DFT results

Formula & Symmetry & Method & Average DOS within approximately ±0.2 eV of the Fermi level [states/eV per atom] & Spin polarization near the Fermi level [%] & Largest atomic spin magnetic moment [Bohr magnetons] \\
\hline
TiVPtTe$_6$ & No. 8 & vdW-DF-cx & 0.479 & 38.36 & 1.752 \\